Calculated properties

* MnSO4 (space group Cmcm): PBEsol magnetic moment 0.8 μB/atom